Calculations on F on O's site in ZrSiO4 in I41/amd (charge 0, spin 1/2, about Cs symmetry) with DD-PBE0 on HSE06 geometries (remark: this charge is never the stable one) yield a net unpaired spin on all fluorine atoms combined of 0.06 electrons, a net unpaired spin on all oxygen atoms combined of 0.18 electrons, a net unpaired spin on all silicon atoms combined of 0.01 electrons and a net unpaired spin on all zirconium atoms combined of 0.75 electrons.

With DD-r²SCAN, we obtain for a defect pair of substitutional phosphorus on the silicon site and a vacant silicon site in alpha-quartz silica (spin magnetic moments of 0 and 1 μB in charge states -1 and -2, respectively) (remark: one charge is never the lowest (negative U)) a (-1/-2) CTL above the VBM of 6.86 eV and a (-1/-2) CTL below the CBM of 3.72 eV.

With r²SCAN+rVV10, we obtain for the reaction AlBr3* → Al vacancy + AlBr3(g) at a top Al atom (originally bonded to 6 F) on 6-fold site of α-AlF₃(011̄2) (cell area 1.92 nm²) (remark: not checked against measurements; a state may be metastable) an energy to desorb the etch product of 3.24 eV.

Calculations on Si on Ga's site near the interface of SiO2 on the polar faces of GaN (3.3 Å into the GaN from interface 1, the Ga face, (0001), of GaN against SiO2, at a site bonded to 4 N) with r²SCAN (remark: one site in one model; shallow levels aren't counted) yield a most stable defect charge state with the Fermi energy at the valence-band maximum of GaN of 1 e and a stable charge state for the Fermi level at the GaN conduction band minimum of 0.00 e.

Calculations on interstitial He in the core of the full 60° dislocation of silicon in Fd3̄m, no. 227 (Burgers vector 1/2⟨110⟩, line along ⟨110⟩, glide plane (111), core structure: glide set, with a 5/7 ring and its core atoms paired along the line, one defect per 15.4 Å of line) with HSE06 on r²SCAN geometries (remark: not checked against measurements) yield an equilibrium charge state q at the dislocation core for EF = E_VBM + Eg/2 of 0.00 e and a most stable charge state in the bulk with the Fermi level at mid-gap of 0.00 e.

With PBEsol ΔSCF on r²SCAN geometries, we obtain for a defect pair of substitutional strontium on the hafnium site and copper at an interstitial site in monoclinic hafnium oxide in P2₁/c, no. 14 (charge -1, atom: Sr with 7 O at 2.27 to 2.47 Å, part of the defect) (remark: such values missed their lab check, which had only other elements) a ΔEB(Sr 3d) relative to Sr_Hf (q = -2) of 0.34 eV.

With TASK, we obtain for near-interface N_O in an a-HfO₂/a-InGaZn₄O₇ stack (d = 0.7 Å from interface 2 into a-HfO₂, local coordination 3 × Hf) (remark: one site in one model; shallow levels aren't counted; the defect moves or rebonds away from this site; includes a wider rearrangement of the stack; a more oxidized form may be more stable; its depth differs with its charge) an equilibrium charge state for EF = E_VBM of a-InGaZn₄O₇ of 5 e and a stable charge q with the Fermi energy at the amorphous InGaZn₄O₇ conduction-band edge of -1 e.

With PBE0-D3(BJ)/SMD//B3LYP-D4, we obtain for the aqueous cleavage of the Si-N bond of Si(CH2SiH3)(OH)2-NHSiH3 (a cluster model of SiCN) by HF2⁻ with NH4⁺ (3 further explicit waters, etchant at 1 mol/L, its parts already together, associative path) (remark: this method missed its lab check; ωB97M-V's Si-N barriers are far below those from measured etch rates) a maximum Gibbs energy rise from the reactants or any minimum to a later transition state at 25 °C of 62.3 kJ/mol and a log10 of the reaction rate per bond in 1/s from the Eyring equation at 25 °C with the preassociated etchant complex at 1 M of 1.9.

With PBEsol ΔSCF on r²SCAN+rVV10 geometries, we obtain for an F atom (in BF2; bonded to B, and to Al of the surface) of reacted BF3 (split into BF2 (on Al and N) and F (on Al)) on bare AlN(10-10) (coverage 1.08 per nm²) (remark: its lab check passed, but had no case like this; other products may be lower) a F 1s core ionization energy (relative to the vacuum level of the surface with no adsorbate, calibrated using one experimental peak) of 693.21 eV.

Calculations on the gas-phase protolysis TaCl5 + CH3CH2OH → Ta(CH3CH2O)Cl4 + HCl with PW6B95-D3(BJ)//ωB97X-D3(BJ) (remark: the same calculation in ωB97M-V missed its lab check on transition metals' reaction enthalpies) yield a molar reaction enthalpy ΔrH at T = 298 K of -35.1 kJ/mol.

Calculations on Ge on Bi's site in rhombohedral Bi2Te3 in R-3m with HSE06 yield a dNN(Ge–Te) at q = +1 of 2.66 Å and a Ge dopant offset from the lattice site at q = +1 of 0.76 Å.

Calculations on a Zn atom (bonded to 4 O at 1.97 to 2.02 Å) in amorphous Ga-Zn mixed oxide with a molar Ga-to-Zn ratio of 1:5 (defect-free, melt-quenched sample 7) with LAK on r²SCAN geometries (remark: such values missed their lab check; a learned potential made the glass) yield a zinc-67 quadrupolar coupling C_Q of 19.8 MHz.

With optB88-vdW//rev-vdW-DF2, we obtain for AlH(CH₃)₂* → AlH(CH₃)* + CH₃* over Al-terminated θ-phase CuAl₂(001), hfac precoverage 2.2 nm⁻² (1.83 nm² cell, hfac: hexafluoroacetylacetonate) (remark: the same calculation in rev-vdW-DF2 missed its lab check on clean surfaces' barriers; the layer rearranges into a lower form than its reference; counts from the reactant's rearranged layer; the search may have missed a lower arrangement of the layer) a reaction barrier measured from the adsorbed reactant of 0.22 eV.

Calculations on a free-standing (111) slab of polar orthorhombic (Pca21) Hf₀.₅Zr₀.₅O₂ with 5 cation layers (polar axis c, Hf and Zr in alternate planes, with 1 × (O replaced by N on the positive face and H⁺ added on the negative face) per 45 Å² cell) with LDA on r²SCAN+rVV10 geometries (remark: not checked against measurements; sensitive to the arrangement of H) yield a vacuum level on the side the polarization points toward minus that on the opposite side of 0.51 eV.

With r²SCAN with HSE06 band edges, we obtain for substitutional iridium on the cadmium site in zinc-blende cadmium sulfide a zero-phonon line for hole capture in charge state 0 of 1.12 eV, a reorganization energy for hole capture by the q = 0 defect of 0.34 eV, an average phonon energy ⟨ħω⟩ for hole trapping at a defect of charge 0 of 32 meV, a lower bound on the HR factor for hole capture at charge 0 of 10.8, a classical hole capture barrier (q = 0) of 0.44 eV and an emission FWHM at 300 K for hole capture in charge state 0 of 0.33 eV.

Calculations on an ordered monolayer of C6H6O (R-OH → RO* + ½ H2, R = phenyl) on bare Rh(111) substrate (1-molecule cell, 3.22 molecules/nm²) with r²SCAN+rVV10 on rev-vdW-DF2 geometries (remark: this kind of calculation missed its lab check; such changes were mostly too negative) yield a work function shift relative to the uncoated surface of -1.16 eV.

Calculations on As substituting for Si near the interface of SiO₂ on Si₃N₄ (1.1 Å from interface 2 in a-SiO₂, coordinated by 1 N and 3 O) with HSE06 (remark: one site in one model) yield an integrated spin density in charge state -1 of 0.00 μB, an As–O bond length, the shortest bond of the As atom, in charge state -1 of 1.802 Å and an IAO partial charge on As (charge state -1) of 1.23 e.

Calculations on substitutional tungsten in diamond-cubic germanium in Fd3̄m, no. 227 (at the measured lattice, charge -1, spin 1/2, about D2d symmetry, nucleus: Ge with 4 Ge at 2.44 to 2.46 Å, 4.01 Å from the atom with the most spin, mean of 8 alike) with DD-PBE0 on HSE06 geometries yield a ∫(ρ↑ − ρ↓) dV over the atom's Voronoi cell of 0.003 electrons.

Calculations on an O atom (bonded to 1 In and 2 Ga; 3.79 Å from the defect) at interstitial H (charge -1; as a hydroxyl; nearest metals Ga at 2.5 Å, In at 2.7 Å, In at 2.8 Å, In at 3.0 Å and Ga at 3.0 Å) in a-InGaZnO (In:Ga:Zn = 2:3:1) with HSE06 on r²SCAN geometries (remark: such values missed their lab check; a learned potential made the glass; it may ionize in a larger cell; metals trap two of the electrons, and in HSE06 such forms are almost never as stable as charge +1) yield a ¹⁷O quadrupolar coupling constant C_Q of 3.79 MHz.

With r²SCAN+rVV10, we obtain for a surface Zr atom (bonded to 2 H and 6 O; 1.7 Å below the adsorbate-free surface's top heavy atom) beside intact adsorbed SiH3(NiPr2) on monoclinic ZrO₂(1̄11) hydroxylated to 4.5 bridged OH groups/nm² (adsorbate coverage of 0.75 per nm²) (remark: a bond of the surface opens) a minimum Zr–H bond length of 1.94 Å, a longest Zr–H bond length of 2.06 Å, a minimum Zr–O bond length of 2.04 Å and a longest Zr–O bond length of 2.37 Å.

Calculations on a defect pair of substitutional fluorine on the oxygen site and substitutional nitrogen on the oxygen site in magnesium oxide in Fm3̄m, no. 225 (charge +1, spin 1/2, about C2 symmetry, nucleus: Mg with 4 O at 2.02 to 2.10 Å, 1 N at 2.10 Å and 1 F at 2.25 Å, 2.1 Å from the atom with the most spin, mean of 2 alike) with r²SCAN on HSE06 geometries (remark: the sign means little, as η is near 1) yield a CQ(²⁵Mg) of 8.70 MHz.

With ωB97M-V/SMD//B3LYP-D4 with 12 explicit outer waters, we obtain for the ligand-exchange equilibrium [TeO(C₂H₃O₂)(OH)₄]⁻ + C₂H₄O₂ ⇌ [TeO(C₂H₃O₂)₂(OH)₃]⁻ + H₂O in water (ligand, in any protonation state: acetate) (remark: not checked against measurements, and ωB97M-V/SMD's mean absolute error on binding constants is 2.5 log units) a log10 equilibrium constant (25 °C) of -4.4 and a standard reaction Gibbs energy at 25 °C of 25.1 kJ/mol.

Calculations on the reaction O(surface) + H2S(g) → S(surface) + H2O(g) on initially bare α-MoO3(010), after replacing 1.5 O per nm² by S (1.29 nm² cell) with r²SCAN+rVV10 (remark: not checked against measurements; the slab may be too thin) yield a mean reaction energy between zero coverage and this coverage of -0.13 eV and a mean energy change of the reaction on going from 0.8 nm⁻² to this coverage of -0.14 eV.

Calculations on a regular Si-Si bond near the interface of SiO2 on Si0.75Ge0.25(001) strained to Si (1.6 Å into the Si0.75Ge0.25 from interface 1, at a site bonded to 1 O + 3 Si) with HSE06 (remark: one site in one model) yield a shortest distance across the site, Si-Si (charge state 0) of 2.33 Å.

With LAK on r²SCAN geometries, we obtain for a Zn atom (bonded to 4 O; 3.21 Å from the defect) at interstitial H (charge -1; as a hydroxyl; nearest metals Ga at 2.4 Å, Zn at 2.5 Å, Zn at 3.1 Å, Ga at 3.1 Å and Zn at 3.2 Å) in amorphous Ga-Zn mixed oxide with a molar Ga-to-Zn ratio of 2:1 (remark: such values missed their lab check; a learned potential made the glass; it may ionize in a larger cell; metals trap two of the electrons) a zinc-67 quadrupolar coupling C_Q of 21.1 MHz.

With RPBE on rescaled rev-vdW-DF2 geometries, we obtain for Sn substituting for one Ti atom 2.8 Å beneath the Si/Ti-terminated (131) surface of C54 TiSi₂ (shortest axis a, longest axis c) (remark: the same calculation in rev-vdW-DF2 missed its lab check on pure metals) a substitution energy referenced to solid α-Sn and solid Ti of 4.17 eV and a segregation energy E_seg with respect to the same type of site at a depth of 4.6 Å (negative if this site is favoured) of 0.10 eV.

With PBEsol on r²SCAN geometries, we obtain for an added W atom in a-Si₄O₅N₂ (+2 charge state, Fermi level at the middle of the gap, averaged over supercells using the most stable site in each) (remark: not checked against measurements; a learned potential made the glass) a solution energy referenced to bulk W of 6.41 eV and a solution energy with a gas-phase W atom as reference of -2.74 eV.

With r²SCAN+rVV10, we obtain for the band of the symmetric B-H stretch of BH2 bonded to B and N (2 modes per cell) at the reacting site after the step N-H* + B2H6 → N-B2H5* + H2 on β-Si₃N₄(0001) with 6.0 NH₂/nm² and 6.0 NH/nm² (simulation cell of 1.5 nm²) (remark: such values missed their lab check in r2SCAN+rVV10; the product may have lower forms) an intensity-weighted mean harmonic frequency of 2510 cm⁻¹, an anharmonic wavenumber estimated from a Morse potential of 2410 cm⁻¹ and a harmonic frequency ω of the deuterated analog (D for H) of 1813 cm⁻¹.

With r²SCAN on rescaled RPBE geometries, we obtain for boron at an interstitial site in nickel in Fm3̄m, no. 225 (FM, most stable site, B with 6 Ni neighbors, B chemical potential from B₂H₆/H₂) (remark: the same calculation in RPBE missed its lab check on heats of solution; this functional tends to overestimate metals' moments) a heat of solution without zero-point correction of 0.68 eV and a heat of solution with the ZPE correction calculated in RPBE of 0.35 eV.

With PBEsol, we obtain for monolayer NbOCl₂ in the NbOI₂ structure (under -1% biaxial strain, relaxed from a polar initial structure) (remark: not checked against measurements) a vacuum-aligned VBM (upper-side vacuum) of -5.923 eV and a conduction band minimum relative to the top vacuum level of -5.233 eV.

With HSE06 on r²SCAN+rVV10 geometries, we obtain for layered hexagonal AlN co-doped with 12.5 cat% Sr and 12.5 cat% Zr, held flat (0 GPa, Al₃₆Sr₆Zr₆N₄₈ quasirandom supercell, single configuration) (remark: not checked against measurements) an energy relative to the wurtzite phase of 200.4 meV per formula unit.

With r²SCAN-D4//ωB97X-D3(BJ), we obtain for gas-phase abstraction from B(CH₃)₃ by atomic chlorine to form B(CH₂)(CH₃)₂ and HCl a molar reaction enthalpy ΔrH at T = 298 K of -42.0 kJ/mol.